Simulation summary

amorphous HfO2 with 6.7 F per nm², (cyclopentadienyl)tris(dimethylamido)hafnium adsorbed, 1.19 nm² cell, gas at 10 Pa / transition-state theory on optB88-vdW//r²SCAN+rVV10 (remark: not checked against measurements; one patch of a glass that a learned potential made; the slab has a lower form) / lg θ_eq for molecular adsorption at 250 °C, with no reactions considered: -0.1